Computed values

## low-density a-InGaZnO4 model with ρ = 4.75 g·cm⁻³, Ga atom (neighbours O at 1.84, 1.86 and 2.16 Å; nearest metal Zn at 2.99 Å; 2.95 Å from the defect) with the most spin in its sphere at an O vacancy with one H 3.6 Å away (charge 0; as H on metal; the missing O was bonded to 1 In, 2 Ga and 1 Zn; the metals nearest to the vacant site are Ga at 1.8 Å, Zn at 2.7 Å, Ga at 3.0 Å, Ga at 3.4 Å and Ga at 3.7 Å)
HSE06 on r²SCAN geometries results
remark: a learned potential made the glass; this form is never the stable one in HSE06
s-orbital spin population in the atom's PAW sphere: 0.225 electrons
p component of the local spin magnetization in the PAW sphere: 0.121 electrons
d contribution to the atomic spin moment inside the PAW sphere: 0.009 electrons